{"compound": "Ca3Cu3Zn8", "space_group": "C2/m", "method": "HSE06 hybrid DFT", "density of states N(E) averaged over approximately E_F ± 0.4 eV [states/eV per atom]": 0.350}
{"compound": "tetragonal Zr5Co2Ga", "space_group": "I4/mcm, #140", "method": "r²SCAN+rVV10", "density of states N(E) averaged over approximately E_F ± 0.4 eV [states/eV per atom]": 0.988}
{"compound": "In5Ga2As7", "space_group": "P1", "system": "neutral In-on-As antisite (site 4 of 7), 28-atom cell, from the pure elements", "method": "HSE06 hybrid DFT", "remark": "doubtful: it includes the strain energy of another functional's geometry", "formation enthalpy [eV]": 2.70}
{"compound": "tetragonal W4Mn", "space_group": "I4/m, #87", "system": "(100)-oriented surface, d_slab = 10.3 Å", "method": "HSE06 hybrid DFT", "magnetic moment per atom [μB/atom]": 0.62}